First-principles data

monoclinic TiNi
functional: MS-PBEl
density of electronic states g(E) within roughly 0.2 eV on either side of the Fermi level: 0.561 states/eV per atom
average Fermi velocity: 2.617 10⁵ m/s

SnAgNi₂ (Cmcm, orthorhombic)
functional: r²SCAN
density of electronic states g(E) within roughly 0.2 eV on either side of the Fermi level: 0.526 states/eV per atom

TiYC (P4/nmm, tetragonal)
functional: r²SCAN
density of electronic states g(E) within roughly 0.2 eV on either side of the Fermi level: 0.717 states/eV per atom

AgAuSc (I4mm, tetragonal)
functional: GGA-PBEsol
density of electronic states g(E) within roughly 0.2 eV on either side of the Fermi level: 0.367 states/eV per atom
average Fermi velocity: 5.447 10⁵ m/s
isotropic shear modulus μ (Hill approximation): 47.42 GPa
polycrystalline Young's modulus (Hill): 125.8 GPa
elastic tensor component C11: 146.6 GPa
elastic tensor component C12: 119.0 GPa

SnInLaY (F4̄3m, cubic), with the lattice vectors of CaLaInSn
functional: LDA
density of electronic states g(E) within roughly 0.2 eV on either side of the Fermi level: 0.849 states/eV per atom
average Fermi velocity: 4.089 10⁵ m/s

NbLu₃N₄ (Cmmm, orthorhombic)
functional: HSE
density of electronic states g(E) within roughly 0.2 eV on either side of the Fermi level: 0.185 states/eV per atom

SnCu₃ (I4/mmm, tetragonal), with the lattice vectors of Cu₃Ge
functional: r²SCAN
density of electronic states g(E) within roughly 0.2 eV on either side of the Fermi level: 0.192 states/eV per atom
average Fermi velocity: 11.30 10⁵ m/s
unscreened plasma energy averaged over polarisation directions: 8.245 eV
unscreened plasma energy in the basal plane: 8.282 eV
c-axis Drude plasma frequency: 8.172 eV
ρ_0λ averaged over transport directions: 9.006 10⁻¹⁶ Ω m²

BiNd₂O₂ (I4/mmm, tetragonal)
functional: HSEsol
density of electronic states g(E) within roughly 0.2 eV on either side of the Fermi level: 0.782 states/eV per atom
spin polarisation near the Fermi level: 85.36 %
maximum site-projected spin moment: 3.002 μ_B

ZnZrSi (P6̄m2, hexagonal)
functional: AM05
density of electronic states g(E) within roughly 0.2 eV on either side of the Fermi level: 0.163 states/eV per atom
average Fermi velocity: 4.709 10⁵ m/s

AlInTiY (P4mm, tetragonal), with the lattice vectors of YScInAl
functional: r2SCAN+SOC
density of electronic states g(E) within roughly 0.2 eV on either side of the Fermi level: 0.527 states/eV per atom
maximum site-projected spin moment: 1.115 μ_B
magnitude of the largest atomic orbital magnetic moment: 0.028 μ_B

Ag4IrCu (I422), on the lattice of Mg4IrCu
functional: LAK
density of electronic states g(E) within roughly 0.2 eV on either side of the Fermi level: 0.376 states/eV per atom

Ir₂WNb (Pmmm, orthorhombic)
functional: r²SCAN
density of electronic states g(E) within roughly 0.2 eV on either side of the Fermi level: 0.639 states/eV per atom
average Fermi velocity: 6.139 10⁵ m/s
unscreened plasma energy averaged over polarisation directions: 7.639 eV
ρ_0λ averaged over transport directions: 6.583 10⁻¹⁶ Ω m²